Simulation summary

crystal; space group; case; method; remark; result
WNi3Zn2; P4/mmm; -; hybrid DFT (HSE06); -; DOS within ~0.4 eV of E_F 0.375 states/eV per atom
Ba6S5Te; C2/m; +4.5% shear strain between [001] and [010]; RS-DDH+SOC; -; calculated VBM–CBM gap 3.1 eV
Pb2GeSn; Pmm2; -; DFT (LDA); -; average volume per atom 32 Å^3/atom
MoAlGe; P3212; on the lattice of MoSiGe; DFT (r2SCAN); -; lowest zone-center optical phonon frequency (negative if imaginary) 101.8 1/cm
MgZnSe2; Pmn21; -; DFT (r2SCAN); -; conduction-band effective mass 0.18 m_0
K2SF6; Fm-3m; -; HLE17; doubtful; orientationally averaged effective hole mass (harmonic average) 7.553 m_0
GeSi7; P3m1; -0.5% biaxial strain in the (10-10) plane; hybrid DFT (HSE06); -; calculated lowest direct bandgap 1.530 eV
CuPb2As3; Cc; +1.5% biaxial strain in the (010) plane; DFT (r2SCAN); -; lowest zone-center optical phonon frequency (negative if imaginary) 37.13 1/cm
SrMg2AsP; P3m1; 1 + 1 superlattice; PET-MAD-S 1.6 (machine-learned potential); -; B_0 50 GPa
Ga2InN2As; P3m1; -; SOGGA; without LO-TO splitting; highest Γ-point phonon frequency 603 1/cm
Au2Ni3AgIn2; C222; -; DFT-PBEsol; -; lowest zone-center optical phonon frequency (negative if imaginary) 44.61 1/cm
Ga3In2Bi5; I-4m2; +1.6% biaxial strain in the (100) plane; hybrid DFT (HSE06); -; "DOS within ~0.2 eV of E_F 0.051 states/eV per atom; strain energy per atom 4.143 meV atom⁻¹; mean in-plane stress σ_∥ (positive = tensile) 1.175 GPa"
MnNiAl; P4/nmm; -; DFT-PBEsol; without LO-TO splitting; highest Γ-point phonon frequency 355 1/cm
HfWSi; Ima2; -; DFT (r2SCAN); -; heat of formation -0.4 eV/atom
corundum-type V2O3; R-3c; +2.4% uniaxial strain along [0001], other dimensions held; SOGGA11; -; magnetic moment per atom 0.5 μB/atom
CsRbGeCl4; I4mm; -; hybrid DFT (HSE06); -; "density 3.054 g/cm3; mean nearest-neighbour (NN) spacing 2.846 angstrom; length of lattice vector a 5.267 angstrom; cell length c 16.97 angstrom; mean nearest-neighbour (NN) separation for chlorine 2.665 angstrom"
Pb3GeSe4; P4/mmm; -; DFT (r2SCAN); -; average volume per atom 28 Å^3/atom
SnHgS2; P-3m1; -; DFT (LDA); doubtful: it includes the strain energy of another functional's geometry; heat of formation -0.3 eV/atom
ZrRhSb; F-43m; +1.5% biaxial strain in the (110) plane; PET-MAD-S 1.6 (machine-learned potential); -; average volume per atom 21 Å^3/atom
WSi2C3; P63mc; -; r²SCAN+SOC; -; heat of formation 0.1 eV/atom
B20 RuSi; -; -1% uniaxial strain along [110]; DFT-PBEsol; -; "strain energy per atom 1.235 meV atom⁻¹; σ (uniaxial, tension positive) -3.096 GPa"
Al3Bi2SbO6; C2/m; -; DFT-PBEsol; -; heat of formation -2.0 eV/atom
BaRuAs; P4/nmm; -; DFT (LDA); doubtful: it includes the strain energy of another functional's geometry; heat of formation -0.6 eV/atom
MgHg3SeTe2S; Pm; -; DFT-PBEsol; -; "VRH shear modulus G 13.14 GPa; Young's modulus E in the Hill approximation 35.79 GPa; Poisson's ratio (Hill) 0.362; polycrystalline P-wave velocity 2.982 km/s; polycrystalline shear wave velocity 1.387 km/s; Debye temperature from elastic constants 149.4 K"
Ba2Zn2BiSbF2; P4mm; -; PET-MAD-S 1.6 (machine-learned potential); -; lowest zone-center optical phonon frequency (negative if imaginary) 49.24 1/cm
K2SnZn2Te4; C2/m; -; SCAN+rVV10; -; orientationally averaged effective hole mass (harmonic average) 0.509 m_0
ScAu4; C2/m; -; PBEsol+SOC; -; DOS within ~0.4 eV of E_F 0.263 states/eV per atom
Li3Ba2SrP3; R32; -; hybrid DFT (HSE06); -; calculated VBM–CBM gap 1.5 eV
Sn2Ge2SSe3; R3m; -; MACE-MPA-0 (machine-learned potential); -; "elastic tensor component C44 12.59 GPa; Poisson's ratio (Hill) 0.280; polycrystalline P-wave velocity 2.516 km/s; polycrystalline shear wave velocity 1.390 km/s; Debye temperature from elastic constants 157.4 K"
YRuZn; P-6m2; -; r²SCAN+SOC; -; heat of formation -0.3 eV/atom
Na2SnZrTe4; P2/m; -; r²SCAN0; -; calculated lowest direct bandgap 1.081 eV
ZrTa2Ru; P4mm; -; r²SCAN+SOC; -; average volume per atom 18 Å^3/atom